Compound	Symmetry	System	Theory	Remark	Result
the gas-phase dissociation Ta(NtBu)F3⁺ → TaF3⁺ + NtBu	-	-	ωB97M-V//ωB97X-D3(BJ)	not checked against measurements	dissociation energy at 0 K 4.86 eV
InGaZnO4	P2/m	vacancy of Ga next to interstitial H, Ga and Zn ordered in rows, charge -1, spin 1/2, about C1 symmetry, nucleus: Zn with 4 O at 1.91 to 2.00 Å, 2.3 Å from the atom with the most spin	HSE06	this charge is never the stable one	quadrupole coupling eQVzz/h of ⁶⁷Zn -14.4 MHz; field-gradient asymmetry η 0.69; net spin on the atom (in its Voronoi cell) 0.018 electrons; net s spin on the atom (in its PAW sphere) -0.007 electrons; net p spin on the atom (in its PAW sphere) -0.006 electrons; net d spin on the atom (in its PAW sphere) 0.031 electrons
low quartz (silica)	-	carbon–hydrogen complex (C_{O}–H_{i}), in its lowest form at each charge	HSE06	the supercell may bias an open shell's anisotropy; not checked against measurements	transition level above the valence band top at a hydrostatic volume change of -1.5% (+1/0) 1.576 eV; transition level above the valence band top at a hydrostatic volume change of +1.5% (+1/0) 1.535 eV; transition level above the valence band top at -2% biaxial strain in the (001) plane (+1/0) 1.628 eV; transition level above the valence band top at -1% strain under uniaxial stress along [100] in the most favourable orientation (+1/0) 1.575 eV; transition level above the valence band top at +1% strain under uniaxial stress along [100] in the most favourable orientation (+1/0) 1.528 eV
silicon	-	zinc–iron complex (Zn_{Si}–Fe_{i}), net spin 4 μB at charge 0 and 3 μB at charge -1	HISS	such barriers missed their lab check, and real ones can be far lower	Marcus capture barrier (electron capture at charge 0) 0.35 eV; Marcus capture barrier (hole capture at charge -1) 1.74 eV
cubic zirconium carbide	Fm-3m	neutral missing zirconium atom, reconstructed, with host C displaced off the lattice sites, removed Zr referred to the pure element	PBEsol on rescaled r²SCAN geometries	not checked against measurements	defect formation energy 7.7 eV
beta-silicon nitride	P63/m	silver at an interstitial site, in its lowest form at each charge	HSE06	not checked against measurements	lowest principal value of the elastic dipole (positive if it expands the crystal) (charge +1, Fermi level at the valence band top) 1.6 eV; middle principal value of the elastic dipole (positive if it expands the crystal) (charge +1, Fermi level at the valence band top) 8.7 eV; highest principal value of the elastic dipole (positive if it expands the crystal) (charge +1, Fermi level at the valence band top) 8.7 eV
AlN(10-10) (clean surface)	-	surface N atom (bonded to H and 3 Al; level with the adsorbate-free surface's top heavy atom) beside reacted HF (split into F (on Al) and H (on N)), coverage 1.08 per nm²	r²SCAN on r²SCAN+rVV10 geometries	other products may be lower	Bader charge of N (ground state) -2.03 e; Bader charge of N (with the core hole, counting its charge) -1.59 e
gaseous HfCl(OMe)	-	name: chloro(methoxo)hafnium	binary-encounter-Bethe (BEB) theory on Hartree-Fock orbitals with an ωB97M-V threshold	not checked against measurements; Hartree-Fock's electronic state may differ from DFT's; the spin-orbit correction may lower a closed shell slightly too much	total electron-impact ionization cross section at 50 eV 11.7 Å²; total electron-impact ionization cross section at 70 eV 12.2 Å²; total electron-impact ionization cross section at 100 eV 11.7 Å²; total electron-impact ionization cross section at 200 eV 9.19 Å²; total electron-impact ionization cross section at 500 eV 5.38 Å²; total electron-impact ionization cross section at 1000 eV 3.26 Å²
PtCl(CO)* → Pt(CO)* + Cl* step on the Si-terminated PtSi(011) slab (axes b < a < c)	-	-	RPBE//rev-vdW-DF2	this method puts whole depositions too far uphill	reaction energy (each species adsorbed separately) -0.80 eV
adsorbate-free W (110) facet	-	Ta atom (in Cl4Ta; bonded to 4 Cl, and to 4 W of the surface) of reacted TaCl5 (split into Cl4Ta (on W) and Cl (on W)), coverage 0.88 per nm²	RPBE ΔSCF on r²SCAN+rVV10 geometries	its lab check passed, but had no case like this; its calibration, in a metal, may not carry over; other products may be lower; less sure for a transition metal in a compound	core-level Ta 4f7/2 binding energy (from the Fermi level, calibrated to one measured line) 23.51 eV
Sc+Ta co-substituted Hf0.5Zr0.5O2 with the tetragonal P42/nmc structure (cation-site fractions: 12.5% Sc, 12.5% Ta)	-	stress-free, one quasi-random Hf12Zr12Sc4Ta4O64 cell	r2SCAN	the same calculation in r2SCAN+rVV10 missed its lab check; the tetragonal cell has distorted in this method	energy relative to the polar Pca21 phase 45.6 meV per formula unit
cubic carbon	Fd-3m	substitutional gadolinium impurity, charge -1, no free-carrier scattering, 1e20 defects/cm³, 300 K, relaxation-time approximation	HSE06 (partly with r²SCAN force constants) + T-matrix and Boltzmann transport	the same calculation in r2SCAN missed its lab check on dopants that give free carriers; from a small supercell, whose images affect the defect strongly	phonon frequency (below which 50% of the heat is carried) 12 THz; phonon mean free path (below which 50% of the heat is carried) 110 nm
amorphous In-Zn oxide (In:Zn = 1:1)	-	Zn atom (bonded to 4 O; 2.55 Å from the defect) at interstitial H (charge -1; as H on metal; nearest metals Zn at 1.7 Å, In at 1.9 Å, Zn at 2.5 Å, Zn at 3.2 Å and In at 3.3 Å)	HSE06 on r²SCAN geometries	such values missed their lab check; a learned potential made the glass; usually not the lowest form at this charge	quadrupole coupling C_Q of ⁶⁷Zn -17.9 MHz
4H-SiC	P63mc	Au on C's site, 4H polytype, hexagonal (h) C site, charge +1, no free-carrier scattering, 1e20 defects/cm³, averaged over directions	PBEsol (partly with r²SCAN force constants) + T-matrix and Boltzmann transport	the same calculation in r2SCAN missed its lab check on dopants that give free carriers; the defect's scattering is probably a little low; from a small supercell, whose images affect the defect strongly	lattice thermal conductivity at 300 K (with only the defect's force-constant change) 118 W/(m K)
Ru_i in amorphous W4N	-	relaxed from the largest voids, mean over sites	PBEsol on r²SCAN geometries	the same calculation in r2SCAN missed its lab check; a learned potential made the glass; other atoms move most in some hops; single hops understate the barrier to diffusion	barrier of the easiest single hop 1.39 eV; solution energy at the easiest hop's saddle (against bulk Ru) 2.30 eV
a Ge dangling bond (backed by three O) near the interface of nitrided GeO2 on Ge(001)	-	5.1 Å into the amorphous GeO2 from interface 1	r2SCAN	one site in one model; the defect moves or rebonds away from this site; the same calculation in HSE06 missed its lab check	transition level above valence band of Ge (+1/0) 0.14 eV
gaseous InH3(NH3)	-	name: amminetrihydridoindium	ωB97X-D3(BJ)	-	zero-point energy 1.530 eV; lowest harmonic wavenumber 60 cm-1; highest harmonic wavenumber 3632 cm-1
Li + B system (two neutral atoms in free space)	-	lowest electronic state found, relative to the separate atoms	scalar-relativistic LDA	not checked against measurements	interaction energy (0.05 Å apart) 3295.7 eV; interaction energy (0.07 Å apart) 2136.9 eV; interaction energy (0.1 Å apart) 1313.1 eV; interaction energy (0.125 Å apart) 952.8 eV; interaction energy (0.15 Å apart) 724.6 eV; interaction energy (0.2 Å apart) 455.4 eV
LuOs2	P63/mmc	(10-10) top surface, current along [-12-10], single crystal with fully diffuse surfaces	r²SCAN + a Boltzmann size-effect model	not checked against measurements; its bulk resistivity comes from a calculation that missed its lab check; the mean free path is too short for Boltzmann transport to be reliable	square-wire resistivity at 295 K (5 nm wide) 146 μΩ cm; square-wire resistivity at 295 K (10 nm wide) 131 μΩ cm; square-wire resistivity at 295 K (20 nm wide) 123 μΩ cm
gaseous TaEt2	-	-	ωB97M(2)//PBE0-D3(BJ)	-	energy of the quartet relative to the doublet 27.3 kJ/mol
bare MgO(100)	-	etch step *Mg + *OH + HBr(g) → *Mg-Br + H2O(g) (HBr turning OH into H2O; once the site has reacted with 1 HBr), 1.41 nm² cell	r²SCAN+rVV10	not checked against measurements	adsorption energy before reaction (negative if bound) -0.70 eV; reaction energy (from the separated reactants to the separated products) 0.57 eV; reaction energy (from the separated reactants to the adsorbed products, before desorption) 0.28 eV; desorption energy of the gaseous product 0.28 eV
Si vacancy near the SiO2/Si0.75Ge0.25(001) interface (Si0.75Ge0.25 strained to Si)	-	8.9 Å into the Si0.75Ge0.25 from interface 2, at a site bonded to 1 Ge + 3 Si	HSE06	one site in one model	net spin moment (charge state 0) 0.00 μB; shortest distance across the vacancy, Si-Si (charge state 0) 2.84 Å
the reaction SiHF* → SiF* + H* on Si/Ti-terminated Ti5Si3(0001)	-	-	harmonic transition-state theory on optB88-vdW//rev-vdW-DF2	the same calculation in rev-vdW-DF2 missed its lab check on barriers; the program warned about an electronic state; the barrier may be too low, as DFT didn't follow the whole path	log10 of the forward rate constant in s⁻¹ (200 °C) 5.0; log10 of the forward rate constant in s⁻¹ (300 °C) 6.4; log10 of the forward rate constant in s⁻¹ (400 °C) 7.3; log10 of the backward rate constant in s⁻¹ (300 °C, per site at unit coverages) 1.0
dissociative (e,2e) reaction of gas-phase NbOCl2 leading to neutral NbOCl and the Cl⁺ ion	-	-	PBE0-D3(BJ)//ωB97X-D3(BJ)	not checked against measurements	thermochemical threshold energy at 0 K 17.75 eV